## 4H-SiC (P63mc), Mg on Si's site next to interstitial C, 4H polytype, charge -1, spin 1/2, on the quasi-cubic site of Si, about Cs symmetry, nucleus: C with 1 C at 1.27 Å, 2 Si at 1.79 to 1.95 Å and 1 Mg at 2.22 Å, part of the defect and with the most spin, mean of 2 alike
DFT-HSE06 results
A_iso(¹³C): 86.2 MHz
axial component b of the carbon-13 hyperfine tensor (A∥ = a + 2b): 28.0 MHz
atomic spin population (Voronoi partitioning): 0.283 electrons
s-projected spin magnetization within the atom's PAW sphere: 0.015 electrons
atomic p spin population ρ_p (PAW sphere): 0.139 electrons